Computed values

Ag2 Nb1 Rh1 [No. 123], in the unit cell of NbRhCo<sub>2</sub>
functional: PET-OMAD-S (machine-learned potential)
bulk modulus B<sub>0</sub>: 522 GPa

CsRb5Au4I2 [C2]
functional: DFT (PBEsol)
bulk modulus B<sub>0</sub>: 11 GPa

F2 N2 Zn1 [No. 12]
functional: rVV10
bulk modulus B<sub>0</sub>: 27 GPa

CdScS2 [R-3m]
functional: PET-OMAD-S (machine-learned potential)
bulk modulus B<sub>0</sub>: 61 GPa

As2 Be1 Ge2 P2 Zn1 [No. 1]
functional: PET-OMAD-S+D3(BJ) (machine-learned potential)
bulk modulus B<sub>0</sub>: 81 GPa

C2 Mo4 P1 Zn1 [No. 187]
functional: MACE-MPA-0 (machine-learned potential)
bulk modulus B<sub>0</sub>: 207 GPa

Au1 Ba2 O4 [No. 139]
functional: SevenNet-l3i5 (machine-learned potential)
bulk modulus B<sub>0</sub>: 93 GPa

Cd6 S2 Se1 Te3 [No. 8]
functional: PET-MAD-S 1.6 (machine-learned potential)
bulk modulus B<sub>0</sub>: 45 GPa

Hg1 S3 Se1 Zn3 [No. 160]
functional: PET-OMat-S+D3(BJ) (machine-learned potential)
bulk modulus B<sub>0</sub>: 67 GPa

CsSrP [P4/nmm]
functional: DFT (PBEsol)
bulk modulus B<sub>0</sub>: 21 GPa

Cu2 Ge2 Zr1 [No. 139]
functional: DFT (PBEsol)
bulk modulus B<sub>0</sub>: 138 GPa

Au1 Hf1 Zn4 [No. 191]
functional: SevenNet-0 (machine-learned potential)
bulk modulus B<sub>0</sub>: 121 GPa